Computed values

* α-Ca: DFT (r2SCAN) e-ph coupling constant 0.125, electron mean free path at 300 K 24.51 nm
* MoH2 in No. 225: DFT (r2SCAN) e-ph coupling constant 0.956, electron mean free path at 300 K 2.835 nm
* Pt, uniaxial strain ε = -1.6% along [110]: DFT (r2SCAN) e-ph coupling constant 0.688, electron mean free path at 300 K 5.216 nm [lab value: unstrained Pt (Fm-3m): electron–phonon coupling constant = 0.6 (empirical, from tunnelling, Tc and specific heat)]
* cubic Laves phase HfZn2: DFT (r2SCAN) e-ph coupling constant 0.708, electron mean free path at 300 K 2.144 nm
* cubic LaH2, P = 2.5 GPa: DFT (PBEsol) e-ph coupling constant 0.197, electron mean free path at 300 K 10.87 nm
* ZrAl3 in No. 221, lattice parameters set to ZrIr3 values: DFT (r2SCAN) (remark: doubtful) e-ph coupling constant 0.312
* YNi2 in No. 227: DFT (PBEsol) e-ph coupling constant 0.141, electron mean free path at 300 K 10.90 nm
* CrB-type NiB, P = 9 GPa: DFT (PBEsol) e-ph coupling constant 0.216, electron mean free path at 300 K 12.70 nm
* Ti in No. 225, P = 4 GPa: DFT (PBEsol) e-ph coupling constant 1.202, electron mean free path at 300 K 1.673 nm [lab value: Ti (P63/mmc) at ambient pressure: electron–phonon coupling constant = 0.38 (by McMillan's formula, from Tc and Debye temperature, mu* = 0.13)]
* A15 V3Pt in No. 223: DFT (PBEsol) (remark: doubtful) e-ph coupling constant 1.179, electron mean free path at 300 K 0.951 nm
* W: DFT (r2SCAN) e-ph coupling constant 0.257, electron mean free path at 300 K 19.30 nm [lab value: electron–phonon coupling constant = 0.28 (bulk value)]
* Rb in No. 229: DFT (r2SCAN) e-ph coupling constant 0.097, electron mean free path at 300 K 53.64 nm